HSEsol run on AuBaSb (P63/mmc, #194), Y substituting for Ba, 1 in every 8 substituted finished: total spin magnetic moment of the cell = 1 μB, largest local magnetic moment (spin contribution) = 0.135 μB
PET-OMat-S (machine-learned potential) run on Ni3Pt4Ta2(001) slab (C2/m, #12), film thickness 15.1 Å finished: surface formation energy = 2.20 J/m²
DFT (PBEsol) run on TiHfN(001) slab (C2/m, #12), film thickness 19.4 Å finished: E_vac − E_F = 3.82 eV
HSE06 hybrid DFT run on CaC2N2S2 (P-1, #2), Pb substituting for Ca, 1 in every 6 substituted finished: lattice constant a = 5.922 angstrom, unit cell dimension b = 5.922 angstrom, cell length c = 7.915 angstrom, average bond length at the dopant site (4 nearest neighbors) = 2.739 angstrom, ΔV_atom/V_atom = 1.781 %